Computed values

Within r²SCAN, MnNiAs (Pnma) is found to have a nearest-neighbour bond length d(Ni–As) of 2.36 Å and a nearest-neighbour bond length d(Mn–As) of 2.60 Å.
YPd4Al3 (R-3m) was studied in r²SCAN, where its nearest-neighbour bond length d(Pd–Al) equals 2.46 Å and its nearest-neighbour bond length d(Y–Pd) equals 3.02 Å.
Within r²SCAN+rVV10, rhombohedral Hf2BCl2 (R-3m, rhombohedral) is found to have a nearest-neighbour bond length d(Hf–B) of 2.35 Å and a nearest-neighbour bond length d(Hf–Cl) of 2.64 Å.
tetragonal Hf2Ni2Rh4B (I4/mmm, tetragonal) was studied in r²SCAN, where its nearest-neighbour bond length d(Ni–B) equals 1.96 Å, its nearest-neighbour bond length d(Rh–B) equals 2.05 Å and its nearest-neighbour bond length d(Hf–Rh) equals 2.76 Å.
Within r²SCAN+rVV10, triclinic KAg2SnCl8 (P-1, triclinic) is found to have a nearest-neighbour bond length d(Ag–Cl) of 2.41 Å, a nearest-neighbour bond length d(Sn–Cl) of 2.43 Å and a nearest-neighbour bond length d(K–Cl) of 3.07 Å.
Within r²SCAN+rVV10, MgH4S2I2 (Cmm2) is found to have a nearest-neighbour bond length d(H–S) of 1.35 Å, a nearest-neighbour bond length d(Mg–S) of 2.63 Å and a nearest-neighbour bond length d(Mg–I) of 2.88 Å.
Within r²SCAN, orthorhombic Y2Zn5Al3 (Ibam, orthorhombic) is found to have a nearest-neighbour bond length d(Zn–Al) of 2.42 Å, a shortest Zn–Zn distance of 2.49 Å and a nearest-neighbour bond length d(Y–Zn) of 3.14 Å.
tetragonal Hf2N (I41/amd, tetragonal) was studied in r²SCAN, where its nearest-neighbour bond length d(Hf–N) equals 2.22 Å.
Within r²SCAN, monoclinic BaBi2Mo4O16 (C2/c, monoclinic) is found to have a nearest-neighbour bond length d(Mo–O) of 1.71 Å, a nearest-neighbour bond length d(Bi–O) of 2.27 Å and a nearest-neighbour bond length d(Ba–O) of 2.69 Å.
Within r²SCAN, monoclinic Sr3Au2Sn4 (C2/m, monoclinic) is found to have a nearest-neighbour bond length d(Au–Sn) of 2.74 Å and a nearest-neighbour bond length d(Sr–Sn) of 3.36 Å.
Within r²SCAN, tetragonal LaSc5Ag4 (P4/mmm, tetragonal) is found to have a nearest-neighbour bond length d(Sc–Ag) of 2.93 Å and a shortest La–La distance of 3.42 Å.
Within r²SCAN, rhombohedral Mg4SnGe (R-3m, rhombohedral) is found to have a nearest-neighbour bond length d(Mg–Ge) of 2.76 Å and a nearest-neighbour bond length d(Mg–Sn) of 2.87 Å.
Within r²SCAN, orthorhombic Sr2Cu5Zn4 (Fmmm, orthorhombic) is found to have a nearest-neighbour bond length d(Cu–Zn) of 2.47 Å and a nearest-neighbour bond length d(Sr–Zn) of 3.14 Å.
MnSbO4 (Cm) was studied in r²SCAN+U, where its nearest-neighbour bond length d(Mn–O) equals 1.91 Å and its nearest-neighbour bond length d(Sb–O) equals 1.94 Å.
Within r²SCAN, Ba4Sr9Ca2 (P-1) is found to have a nearest-neighbour bond length d(Sr–Ca) of 4.00 Å, a nearest-neighbour bond length d(Ba–Ca) of 4.09 Å, a shortest Sr–Sr distance of 4.09 Å, a nearest-neighbour bond length d(Ba–Sr) of 4.12 Å and a shortest Ba–Ba distance of 4.20 Å.
Within r²SCAN+rVV10, monoclinic SrAgScTe3 (P21/m, monoclinic) is found to have a nearest-neighbour bond length d(Ag–Te) of 2.79 Å, a nearest-neighbour bond length d(Sc–Te) of 2.92 Å and a nearest-neighbour bond length d(Sr–Te) of 3.31 Å.